Within r2SCAN+rVV10, NaInGeSe4 (I-4) is found to have an electron DOS effective mass of 0.29 m₀, an effective conduction band density of states (300 K) of 3.9e+18 per cm³, a spacing of the two lowest CBs of 1.08 eV, a hole effective mass m_p* of 1.6 m₀, a valence band DOS mass of 2.9 m₀ and an effective valence band density of states (300 K) of 1.3e+20 per cm³.

Sc2GeSe4 (Fd-3m) was studied in r2SCAN+rVV10, where its electron DOS effective mass equals 1.2 m₀, its effective conduction band density of states (300 K) equals 3.3e+19 per cm³, its spacing of the two lowest CBs equals 0.00 eV, its hole effective mass m_p* equals 0.50 m₀, its valence band DOS mass equals 3.3 m₀ and its effective valence band density of states (300 K) equals 1.5e+20 per cm³.

Within DFT (r2SCAN), CsRhMo2O8 (C2/m) is found to have an electron DOS effective mass of 3.4 m₀, an effective conduction band density of states (300 K) of 1.6e+20 per cm³, a spacing of the two lowest CBs of 0.55 eV, a hole effective mass m_p* of 2.9 m₀, a valence band DOS mass of 9.9 m₀ and an effective valence band density of states (300 K) of 7.8e+20 per cm³.

C9H4S4 (C2/c) was studied in r2SCAN+rVV10, where its electron DOS effective mass equals 4.6 m₀, its effective conduction band density of states (300 K) equals 2.5e+20 per cm³, its spacing of the two lowest CBs equals 0.00 eV, its hole effective mass m_p* equals 17 m₀, its valence band DOS mass equals 10 m₀ and its effective valence band density of states (300 K) equals 8e+20 per cm³.

NaLaRu2O8 (P1) was studied in DFT (r2SCAN), where its electron DOS effective mass equals 20 m₀, its effective conduction band density of states (300 K) equals 2.2e+21 per cm³, its energy offset of the next same-spin conduction band equals 0.02 eV, its hole effective mass m_p* equals 16 m₀, its valence band DOS mass equals 11 m₀ and its effective valence band density of states (300 K) equals 9.7e+20 per cm³.

HoHO (F-43m) was studied in DFT (r2SCAN), where its electron DOS effective mass equals 2.3 m₀, its effective conduction band density of states (300 K) equals 8.7e+19 per cm³, its spacing of the two lowest CBs equals 2.91 eV, its hole effective mass m_p* equals 1.5 m₀, its valence band DOS mass equals 7.7 m₀ and its effective valence band density of states (300 K) equals 5.4e+20 per cm³.

Within DFT (r2SCAN), Na2HPO4·H2O (P-1) is found to have an electron DOS effective mass of 0.51 m₀, an effective conduction band density of states (300 K) of 9e+18 per cm³, a spacing of the two lowest CBs of 2.92 eV, a hole effective mass m_p* of 34 m₀, a valence band DOS mass of 25 m₀ and an effective valence band density of states (300 K) of 3.2e+21 per cm³.

Within r2SCAN+U, RaCoPoO6 (C2) is found to have an electron DOS effective mass of 7.1 m₀, an effective conduction band density of states (300 K) of 4.8e+20 per cm³, an energy offset of the next same-spin conduction band of 0.14 eV, a hole effective mass m_p* of 8.3 m₀, a valence band DOS mass of 7.8 m₀ and an effective valence band density of states (300 K) of 5.5e+20 per cm³.

Li3ScBr4Cl2 (C2) was studied in DFT (r2SCAN), where its electron DOS effective mass equals 5.8 m₀, its effective conduction band density of states (300 K) equals 3.5e+20 per cm³, its spacing of the two lowest CBs equals 0.01 eV, its hole effective mass m_p* equals 2.0 m₀, its valence band DOS mass equals 3.0 m₀ and its effective valence band density of states (300 K) equals 1.3e+20 per cm³.

Within DFT (r2SCAN), Fr(O2)4 (Immm) is found to have an electron DOS effective mass of 3.6 m₀, an effective conduction band density of states (300 K) of 1.7e+20 per cm³, an energy offset of the next same-spin conduction band of 0.18 eV, an energy of the opposite-spin conduction band minimum above the CBM of 0.15 eV, a hole effective mass m_p* of 20 m₀ and a valence band DOS mass of 7.8 m₀.

NaPtPuO6 (P-31c) was studied in DFT (r2SCAN), where its electron DOS effective mass equals 8.4 m₀, its effective conduction band density of states (300 K) equals 6.2e+20 per cm³, its energy offset of the next same-spin conduction band equals 0.00 eV, its energy of the opposite-spin conduction band minimum above the CBM equals 0.23 eV, its hole effective mass m_p* equals 3.8 m₀ and its valence band DOS mass equals 6.6 m₀.

Ba4GaNbO8 (P21/c) was studied in DFT (r2SCAN), where its electron DOS effective mass equals 4.1 m₀, its effective conduction band density of states (300 K) equals 2.1e+20 per cm³, its spacing of the two lowest CBs equals 0.00 eV, its hole effective mass m_p* equals 13 m₀, its valence band DOS mass equals 11 m₀ and its effective valence band density of states (300 K) equals 9.3e+20 per cm³.

Sr2ZrO4 (Pbam) was studied in DFT (r2SCAN), where its electron DOS effective mass equals 0.82 m₀, its effective conduction band density of states (300 K) equals 1.9e+19 per cm³, its spacing of the two lowest CBs equals 0.22 eV, its hole effective mass m_p* equals 2.9 m₀, its valence band DOS mass equals 3.5 m₀ and its effective valence band density of states (300 K) equals 1.6e+20 per cm³.

C8H8O6Zn (C2/c) was studied in r2SCAN+rVV10, where its electron DOS effective mass equals 6.7 m₀, its effective conduction band density of states (300 K) equals 4.3e+20 per cm³, its spacing of the two lowest CBs equals 0.00 eV, its hole effective mass m_p* equals 10 m₀, its valence band DOS mass equals 13 m₀ and its effective valence band density of states (300 K) equals 1.1e+21 per cm³.

NaSc2F7 (Cmmm) was studied in DFT (r2SCAN), where its electron DOS effective mass equals 3.7 m₀, its effective conduction band density of states (300 K) equals 1.8e+20 per cm³, its spacing of the two lowest CBs equals 0.10 eV, its hole effective mass m_p* equals 5.0 m₀, its valence band DOS mass equals 12 m₀ and its effective valence band density of states (300 K) equals 1.1e+21 per cm³.

GdYO3 (Pnma) was studied in DFT (r2SCAN), where its electron DOS effective mass equals 21 m₀, its effective conduction band density of states (300 K) equals 2.5e+21 per cm³, its energy offset of the next same-spin conduction band equals 0.00 eV, its hole effective mass m_p* equals 4.3 m₀, its valence band DOS mass equals 3.6 m₀ and its effective valence band density of states (300 K) equals 1.7e+20 per cm³.